Computed values

| Formula | Space group | Functional | Result |
|---|---|---|---|
| Hf2 Nb1 Te2 | I4/mmm | r2SCAN+rVV10 | Hf 5d PDOS per atom integrated over occupied states 3.0; EF-referenced center of mass of the occupied Hf 5d partial DOS -2.36 eV; Nb 4d PDOS per atom integrated over occupied states 4.3; EF-referenced center of mass of the occupied Nb 4d partial DOS -1.67 eV; Te 5s PDOS per atom integrated over occupied states 1.7; EF-referenced center of mass of the occupied Te 5s partial DOS -12.14 eV |
| Au1 Ba2 Ga3 Ge4 | P-4m2 | r2SCAN meta-GGA | distance between the nearest gallium and germanium atoms 2.58 Å; distance between the nearest gold and germanium atoms 2.69 Å; distance between the nearest barium and gold atoms 3.47 Å |
| ordered CaCuSb0.5P0.5 | P-6m2 | r2SCAN meta-GGA | formation enthalpy -0.8 eV atom⁻¹ |
| Au1 Ca1 Ga1 Y1 | P4mm | r2SCAN meta-GGA | mean net atomic charge of Ca from Bader analysis 1.36 e; mean net atomic charge of Y from Bader analysis 1.63 e; mean net atomic charge of Au from Bader analysis -1.64 e; mean net atomic charge of Ga from Bader analysis -1.34 e |